Mn2V2O9 in C2/m was studied in r2SCAN, where its calculated band gap equals 0.7 eV.
Within r2SCAN, Sc2CrBe3 in P63/mmc (no spin) is found to have a bulk modulus of 99 GPa.
MgTiH4 in P4/mmm was studied in r2SCAN, where its largest atomic moment equals 0.82 μB, its magnetisation equals 0.00 T and its lead of parallel spins over the best other order equals -111 meV per magnetic atom.
YMgNi2Ga2 in P6/mmm was studied in r2SCAN, where its formation energy equals -0.5 eV per atom.
Within r2SCAN, TiIrGe in P-62m (no spin) is found to have a formation energy of -0.8 eV per atom.
Within HSE06, Cs2Sn2S5 in C2 is found to have a calculated least direct gap of 2.93 eV.
TiVAl2 in P4/mmm was studied in r2SCAN, where its shear modulus equals 79.3 GPa and its Young's modulus equals 199 GPa.
Yb2ZrS4 in I4/mmm was studied in BEEF-vdW, where its volume equals 23 Å³ per atom.
Within r2SCANh, Mg3ZnS4 in P2/m is found to have a calculated band gap of 3.6 eV.
BiHgOBr in P4/nmm was studied in r2SCAN+rVV10, where its volume equals 23 Å³ per atom.
Within optB86b-vdW, NaYBr4 in I41/a is found to have a density of 4.07 g/cm³.
ScVRu2 in Fm-3m was studied in r2SCAN, where its density equals 8.48 g/cm³, its cohesive energy equals 5.82 eV/atom and its states at Fermi level equals 0.19 per eV per atom.